DFT results

Ba$_2$MnO$_8$P$_2$ in C2/m, +0.8% isotropic strain within the (001) plane / DFT-r2SCAN / m$_e$*: 1.24 m_0
CS$_2$ (carbon disulfide) in Pbcn, at p = 0.5 GPa / EV93 (remark: doubtful) / m$_e$*: 1.58 m_0
Mg5BeNiSe8 in Immm / TASK / m$_e$*: 0.49 m_0
ordered GaSe$_{0.5}$S$_{0.5}$ in R3m / r²SCAN+D3(BJ) / m$_e$*: 0.40 m_0
ordered Hf$_{0.25}$Zr$_{0.75}$O$_2$ in P$\bar{4}$m2 / mBJ / m$_e$*: 1.17 m_0
sphalerite zinc telluride / DFT-HSE06 / m$_e$*: 0.11 m_0 [experiment: electron mass 0.124 m_e (conduction band edge)]
ordered W$_{0.5}$Mo$_{0.5}$S$_{1.5}$Se$_{0.5}$, isolated sheet, uniaxial ΔL/L$_0$ = +2% along the in-plane direction orthogonal to a shortest lattice vector / DFT-PBEsol / m$_e$*: 0.40 m_0
O$_5$SnW in C2 / DFT-r2SCAN / m$_e$*: 1.30 m_0